Computed values

O_i near the a-HfO2/a-In3GaZn2O8 interface, 1.0 Å into the amorphous HfO2 from interface 1, bonded to 1 In + 2 O at charge +2, bonded to 1 Hf + 1 In + 1 Zn at charge -2
functional: TASK
remark: one site in one model; shallow levels aren't counted
stable charge state q at E_F = E_V (amorphous In3GaZn2O8): 1 e
q(E_F = E_CBM), a-In3GaZn2O8: -2 e